Calculated properties

When ruthenium monosilicide (space group No. 221) (under a constant hydrostatic tension of 2 GPa, in tension along [100], other stresses relaxed, stress and strain counted from the hydrostatic state) is calculated with r2SCAN, the strain enthalpy (at 1% tensile strain) is 1.8 meV/atom, the strain enthalpy (at 2.5% tensile strain) is 10.6 meV/atom, the strain enthalpy (at 5% tensile strain) is 40.3 meV/atom and the strain enthalpy (at 7.5% tensile strain) is 84.6 meV/atom.